Simulation summary

PBE predicts that ordered Mg₀.₅Cd₀.₂₅Zn₀.₂₅Te (No. 1) has a unit-cell parameter a of 8.745 angstrom, a b lattice parameter of 8.754 angstrom and a unit-cell parameter c of 9.129 angstrom.
PET-MAD-S 1.6 (machine-learned potential) predicts that Ti₃Hf₂C₂N₃ (No. 160) has a B0 of 243 GPa.
vdW-DF-C09 gives a neutral W vacancy defect in ordered W₀.₂₅Mo₀.₇₅S₂ (No. 187) (48-atom simulation cell, with respect to the elemental phases) (remark: doubtful: it includes the strain energy of another functional's geometry) a ΔEf of 6.32 eV.
PBE gives a (100)-oriented rutile VO₂ surface (6.8 Å thick film) an average DOS within approximately ±0.2 eV of the Fermi level of 0.406 states/eV per atom, a spin polarisation near the Fermi level of 98.96 % and a max. atomic spin moment ms of 1.469 μ_B.
r²SCAN+D3(BJ)-ATM predicts that a 2D slab of WSTe (No. 160) (1-layer) has a cleavage energy of 0.40 J/m^2.
LDA gives a 2D slab of ordered Sn₀.₅Ge₀.₅CrTe₃ a net spin moment of 0.60 μB/atom.
LDA predicts that Sn on the Sb site in Zr₅SiSb₃ (No. 193) (8.33% Sn-doped) has a unit-cell parameter a of 8.512 angstrom, a unit-cell parameter c of 5.748 angstrom, an average nearest-neighbor distance at the 13-coordinate dopant site of 3.156 angstrom and a volumetric strain based on volume per atom of 0.091 %.
rSCAN gives a neutral Te interstitial in KLiTe (P4/nmm) (under +1.5% of biaxial strain in the (001) plane, 24-atom cell, from the pure elements) (remark: doubtful: it includes the strain energy of another functional's geometry) a ΔEf of 1.78 eV.